We ran DFT-r2SCAN on LaB3C3 in Cmme and found that its average volume per atom is 11.8 Å³ per atom.
When Te17Se12 in P1, triclinic is calculated with r2SCAN+rVV10, the average volume per atom is 34.8 Å³ per atom.
We ran DFT (LDA) on the (001) WReAl2Ge2 surface in P4mm, tetragonal and found that its surface energy per unit area is 1.99 J/m².
When PbSnP4N8 in R3m, rhombohedral is calculated with r2SCAN+rVV10, the net magnetization is 0.00 μB/atom.
When Ge9Se16F4 in I-4, tetragonal is calculated with r2SCAN+rVV10, the volumetric mass density is 4.24 g/cm3, the decomposition energy (negative if stable) is 28 meV per atom and the energy of cohesion is 3.54 eV per atom.
We ran DFT-r2SCAN on YRh3O6 in C2/m, monoclinic and found that its heat of formation is -1.61 eV per atom.
We ran r2SCAN+rVV10 on Rb2K4Mg3Si3Te6Se6 in P-42_1m, tetragonal and found that its shear modulus G is 14 GPa and its elastic modulus (E) is 34 GPa.
We ran DFT-r2SCAN on NaLa2CoO6 in P2_1/c, monoclinic and found that its average volume per atom is 12.4 Å³ per atom.
When HgF2·H2O in Pnma, orthorhombic is calculated with G₀W₀@r2SCAN, the calculated Eg^QP (G₀W₀) is 4.65 eV.
When TiNi14Si in C2/m is calculated with DFT-r2SCAN, the shear modulus G is 90 GPa and the elastic modulus (E) is 237 GPa.
When NdPaO4 in R-3m, rhombohedral is calculated with DFT-r2SCAN (remark: 4f levels left out), the calculated band gap is 3.68 eV.
We ran DFT-r2SCAN on Mo2Ge2C in P6_3/mmc, hexagonal and found that its average volume per atom is 14.7 Å³ per atom.
We ran DFT-r2SCAN on YOsIr in R-3m and found that its volumetric mass density is 14.61 g/cm3, its decomposition energy (negative if stable) is 2 meV per atom, its energy of cohesion is 7.06 eV per atom and its DOS at EF is 0.79 per eV per atom.
When beryllium telluride in P6_3mc, hexagonal is calculated with r2SCAN+rVV10, the average volume per atom is 22.4 Å³ per atom.
When HfTi4N4 in I4/m is calculated with DFT-r2SCAN, the compression modulus is 247 GPa.
We ran DFT-r2SCAN on ordered ZrGe0.5Si1.5 in Amm2, orthorhombic and found that its volumetric mass density is 5.48 g/cm3, its decomposition energy (negative if stable) is 11 meV per atom, its energy of cohesion is 5.52 eV per atom and its DOS at EF is 0.23 per eV per atom.
We ran DFT-r2SCAN on Ti5Re3OsPd in Pm and found that its calculated band gap is 0.00 eV.
We ran DFT-HSE06 on Sn2Ta3HS6 in P6_3/mcm, hexagonal and found that its calculated band gap is 0.00 eV.
We ran DFT-r2SCAN on the (110) ScTiFe4Ge2 surface in P4/mmm, tetragonal and found that its surface energy per unit area is 1.74 J/m².
We ran DFT-r2SCAN on Sc2Al2Si3 in R-3m, rhombohedral and found that its heat of formation is -0.41 eV per atom.
We ran DFT-HSE06 on Sb5O6Cl3 in R-3 and found that its net magnetization is 0.00 μB/atom.
When the (01-12) delafossite copper aluminum oxide surface in R-3m, rhombohedral is calculated with DFT-r2SCAN, the ionization potential (IP) is 4.78 eV.
We ran DFT-r2SCAN on the (110) Y3Zr2Sn2Sb surface in Cmcm, orthorhombic (remark: on (110), C next to Zr, H to Y and Zr) and found that its ΔE‡_diss from CH4(g) (r²SCAN) is 0.42 eV, its Ea(CH4* dissociation, r2SCAN) is 0.50 eV and its energy of the CH4 dissociation transition state with the r2SCAN functional is 0.42 eV.
When LaV15F48 in R-3, rhombohedral is calculated with DFT-HSE06, the volumetric mass density is 3.39 g/cm3 and the decomposition energy (negative if stable) is 19 meV per atom.
We ran DFT-r2SCAN on the (3-2-12) surface of Ti7C6N in R-3 (slab: large) and found that its OH adsorption energy using the regularized-restored SCAN (r²SCAN) functional is 0.05 eV.
When tantalum dioxyfluoride in Imma, orthorhombic is calculated with r2SCAN+rVV10, the heat of formation is -3.27 eV per atom.
When the (001) TlAgCdTe2 surface in Pnma, orthorhombic is calculated with r2SCAN+rVV10, the surface energy per unit area is 0.34 J/m².
When beryllium oxide in P6_3/mmc, hexagonal is calculated with r2SCAN+rVV10, the net magnetization is 0.00 μB/atom.
When Cs2CuVTe4 in Fddd, orthorhombic is calculated with r2SCAN+rVV10, the heat of formation is -0.77 eV per atom.
We ran DFT-r2SCAN on La3Ga3Al2O12 in Ia-3d and found that its shear modulus G is 86 GPa and its elastic modulus (E) is 220 GPa.
We ran DFT-r2SCAN on the (310) YNi7O12 surface in Im-3, cubic and found that its surface energy per unit area is 1.61 J/m².
When K8Sc9Zr18O18N18 in Cm, monoclinic is calculated with DFT-r2SCAN, the heat of formation is -2.48 eV per atom.